Calculated properties

With harmonic transition-state theory on r2SCAN+rVV10//rev-vdW-DF2, we obtain for CH3CH2OH* → CH3CH2O* + H* on Mo(110) precovered with 10.7 F/nm² (1.12 nm² cell) (remark: the same calculation in rev-vdW-DF2 missed its lab check on clean surfaces' barriers; the layer has a lower arrangement that the search missed; the barrier may be too high, as the path starts above the reactants' lowest state; any barrier to entering the layer is left out) a log10 γ (reaction probability per gas-phase collision with the surface, no blocking by the layer, 300 °C) of 0.0.
With harmonic transition-state theory on r2SCAN+rVV10//rev-vdW-DF2, we obtain for the reaction Ru(EtCp)2* → Ru(cyclo[C(CHCH3)CHCHCHCH])(EtCp)* + H* on Ru(0001) precovered with 3.8 NH per nm² (1.59 nm² cell) (remark: the same calculation in rev-vdW-DF2 missed its lab check on clean surfaces' barriers; any barrier to entering the layer is left out; may be too fast, as any rise to the separated fragments isn't counted) a log10 γ (reaction probability per gas-phase collision with the surface, no blocking by the layer, 300 °C) of 0.0.